First-principles data

r²SCAN+rVV10 predicts that zinc diphosphide (001) deposited on aluminum nitride (10-10) has a work of separation of 1.66 J/m², a shortest distance across of 1.98 Å and an interface dipole of 0.269 eV.
r²SCAN+rVV10 predicts that copper indium oxide (11-20) deposited on magnesium bismuthate (110) has a work of separation of 2.11 J/m², a shortest distance across of 1.83 Å and an interface dipole of -2.67 eV.
r²SCAN+rVV10 gives Fm-3m ThSe(100) on R-3m LaCuO2(01-12) (remark: this method failed a lab check: work of separation) a work of separation of 0.816 J/m².
r²SCAN+rVV10 gives R-3m Bi2Se3(0001) on F-43m ZnSe(111)A a work of separation of 0.373 J/m², a shortest distance across of 2.87 Å and an interface dipole of -0.473 eV.
r²SCAN+rVV10 predicts that Ti₉Se₂(010) deposited on copper(111), fit 3 has a work of separation of 2.36 J/m², a shortest distance across of 2.39 Å and a contact potential of -0.911 eV.
r²SCAN+rVV10 gives thorium dioxide (111) deposited on aluminum carbide (0001) a work of separation of 0.658 J/m², a shortest distance across of 1.93 Å and an interface dipole of -0.456 eV.
r²SCAN+rVV10 gives P4/mmm FePd(101) on P42/mnm GeO2(101) (remark: this method failed a lab check: work of separation) a work of separation of 2.22 J/m².
r²SCAN+rVV10 gives titanium carbide (100) deposited on copper(100), fit 3 a work of separation of 2.71 J/m², a shortest distance across of 1.95 Å and a contact potential of 0.00495 eV.
r²SCAN+rVV10 predicts that magnesium bromide (0001) deposited on La₄Ti₃O₁₂(0001) has a work of separation of 0.319 J/m², a shortest distance across of 3.28 Å and an interface dipole of 0.0807 eV.
r²SCAN+rVV10 gives sodium chloride (100) deposited on silicon(100), fit 2 a work of separation of 0.301 J/m², a shortest distance across of 2.28 Å and an interface dipole of -1.33 eV.
r²SCAN+rVV10 gives titanium dioxide (110) [P4₂/mnm] deposited on copper indium diselenide (101) a work of separation of 0.679 J/m², a shortest distance across of 2.19 Å and an interface dipole of -0.0243 eV.
r²SCAN+rVV10 predicts that dirhodium phosphide (100) deposited on titanium nitride (100), fit 2 has a work of separation of 3.10 J/m², a shortest distance across of 2.09 Å and a contact potential of 1.67 eV.